Calculated properties

| compound | space group | case | theory | surface energy of the lowest termination of (010) [J/m²] | work function of the lowest termination of (010) [eV] |
|---|---|---|---|---|---|
| Hf3ZnN | Cmcm | face: (0 1 0) | DFT-r2SCAN | 1.98 | 4.10 |